Computed values

1. Ba3RhC3N3 (P63/m), (0001) surface, 11.5 Å film: r2SCAN (remark: doubtful: the gap is so narrow that the bands may be crossed or inverted) theoretical band gap 0.05 eV
2. Bi<sub>3</sub>AsSe<sub>3</sub>(010) surface (P2<sub>1</sub>/m, no. 11), 10.5 Å thick film: PBEsol surface energy per unit area 0.49 J m⁻²